First-principles data

formula & case & functional & remark & result \\
\hline
Ru(0001), with a full layer of H in fcc hollows & C atom (in C8H22N2Si; bonded to 3 C and N; C-C 1.52 to 1.53 Å, C-N 1.54 Å) of reacted SiH2(NHtBu)2 (turned into C8H23N2Si (with H from the slab, on Ru)), coverage 0.63 per nm² & r2SCAN on r2SCAN+rVV10 geometries & other products may be lower; the hole is probably overscreened in this small cell; a charge-transfer final state, so the main line may lie higher & q$_{Bader}$(C) with the core hole (hole charge included) -0.74 e; adsorbate Bader electron gain in the core-hole state (overstates charge transfer) 0.47 \\
bare MgO (100) substrate & C atom (bonded to 2 H, C and Ga; one of 3 alike) of intact adsorbed GaEt3, coverage 0.71 per nm² & r2SCAN on r2SCAN+rVV10 geometries & - & ground-state Bader charge of C -0.31 e; q$_{Bader}$(C) with the core hole (hole charge included) -1.18 e; adsorbate Bader electron gain in the core-hole state (overstates charge transfer) 0.14 \\
hydroxylated anatase TiO2(001), with 4.7 terminal OH per nm² & C atom (in C12H21O2Ti; bonded to 3 H and O; one of 2 alike) of the adsorbed product of the step O-H* + Ti(C5Me5)(OMe)3 → O-Ti(C5Me5)(OMe)2* + MeOH, coverage 0.78 per nm² & r2SCAN on r2SCAN+rVV10 geometries & the real surface's full reconstruction is left out; the product may have lower forms & ground-state Bader charge of C 0.53 e; q$_{Bader}$(C) with the core hole (hole charge included) -0.54 e; adsorbate Bader electron gain in the core-hole state (overstates charge transfer) 0.11; initial-state C 1s CLS range over like atoms (max − min) 0.17 eV \\
an extra C atom in amorphous W36Si14N50 & in one cell, at the highest saddle of the easiest endless path, with nearby atoms N 1.96, W 1.97, W 2.09, W 2.13 Å away & r2SCAN & a learned potential made the glass & Bader charge Q$_{B}$ of carbon -1.06 e; approximate partial molar volume of carbon (per atom) 4.6 Å³; largest displacement of any host atom (here N) 0.86 angstrom \\